Calculated properties

## Cu3Sn [P63/mmc]
r²SCAN+rVV10 results
average DOS within approximately ±0.4 eV of the Fermi level: 0.269 states/eV per atom

## Sr2Pt3Sn [R-3m], neutral H interstitial, 24-atom cell, from the pure elements
DFT-PBEsol results
defect formation enthalpy ΔH_f: -0.11 eV

## MgCdHg₂Se₄ [I4̄2m, No. 121]
PET-OMat-S (machine-learned potential) results
heat of formation: -0.56 eV per atom

## Hf5Si3 [P63/mcm], Cu substituting for Si, 1 in 12
DFT (r2SCAN) results
average DOS within approximately ±0.4 eV of the Fermi level: 0.474 states/eV per atom